DFT results

PBEsol predicts that triclinic Sn8Ge2S9Se [P1] has a lattice constant a of 3.999 Å, a b-axis length of 7.022 Å and a cell length c of 16.61 Å.

HSE06 predicts that the (11-20) surface of Hf2ZrC2N [P3m1] (6.5 Å film) has a work function of 3.03 eV.